{"formula": "cubic Sc2O3", "sg": "Ia-3, No. 206", "case": "N_O–V_Sc center, in its lowest form at each charge", "xc": "HSE06 hybrid DFT", "remark": "it may have changed its form; not checked against measurements", "E_f(ε) − E_f(0) for charge state q = +4 with EF at the VBM, biaxial strain ε = -2% in the (001) plane, most favorable orientation [meV]": 358, "E_f(ε) − E_f(0) for charge state q = +4 with EF at the VBM, biaxial strain ε = +2% in the (001) plane, most favorable orientation [meV]": -101}
{"formula": "rock-salt ZrN", "sg": "Fm-3m", "case": "Pd on Zr's site", "xc": "DFT (PBEsol)", "remark": "a doubtful electronic state; it may have changed its form; not checked against measurements", "strain-induced change in formation energy for the most favourable defect orientation, (001) biaxial strain of -2% [meV]": -16}